{"formula": "CrPt4PdP", "sg": "P4/mmm, tetragonal", "xc": "r2SCAN meta-GGA", "a-axis length [Å]": 3.908, "c lattice constant [Å]": 6.884, "density ρ [g/cc]": 15.32, "average distance from each atom to its closest neighbor [Å]": 2.525}
{"formula": "Hf2ZrVMn2Si4", "sg": "Cm, monoclinic", "xc": "HISS+SOC", "computed energy gap [eV]": 0.00}
{"formula": "trirutile Ta2VO6", "xc": "DFT (PBEsol)", "remark": "not the ground state", "formation energy [eV/atom]": -2.69}
{"formula": "ZrTaSnS6", "sg": "Cm, monoclinic", "xc": "HSE06+D3(BJ)", "remark": "doubtful: it includes the strain energy of another functional's geometry", "formation energy [eV/atom]": -1.16}
{"formula": "Sc2CoRh3Sn2", "sg": "Fmmm, orthorhombic", "case": "+3% [100] uniaxial strain, lateral dimensions fixed", "xc": "DFT (PBEsol)", "N(E) within ~0.2 eV of E_F [states/eV per atom]": 0.565, "strain energy per atom [meV per atom]": 8.879, "uniaxial stress σ (positive in tension) [GPa]": 6.069}
{"formula": "CaCu2SiSe3Te", "sg": "Cm, monoclinic", "case": "Cm chemical order, 54% hetero-pairs", "xc": "DFT (PBEsol)", "mean atomic volume [Å^3/atom]": 23.1}
{"formula": "LaBiAl2O6", "sg": "P-3m1", "case": "on the lattice of LaYAl2O6", "xc": "TASK", "computed energy gap [eV]": 3.50}
{"formula": "Pb2AgCuS2F2", "sg": "P-4m2, tetragonal", "xc": "DFT (PBEsol)", "electron effective mass m* [m_0]": 0.80}